DFT results

Task: estimate the r2SCAN+rVV10 result for hexagonal MoSeTe [P6_3mc].
Answer: electron effective mass 0.55 electron masses

Q: What does r²SCAN give for In3Ga2P3As2 [Cm]?
A: The electron effective mass is 0.05 electron masses.

Task: estimate the LDA result for rhombohedral Al3InO6 [R3].
Answer: electron effective mass 0.35 electron masses

Task: estimate the revTPSS result for a 2D slab of hexagonal Ga2TeSe [P6_3mc] (4 layers).
Answer: electron effective mass 0.15 electron masses

Task: estimate the PBEsol result for Sr4AlGaTa2O12 [P4/m].
Answer: electron effective mass 1.01 electron masses

Q: What does PBE+D3(BJ) give for a sheet of As2Se3 [P21/c] (1 layer)?
A: The electron effective mass is 0.94 electron masses.

Task: estimate the LDA result for trigonal Pt4SeS7 [P3m1].
Answer: electron effective mass 0.26 electron masses

Q: What does PBE give for monoclinic Cs2SnBrCl2I3 [Cm]?
A: The electron effective mass is 0.39 electron masses.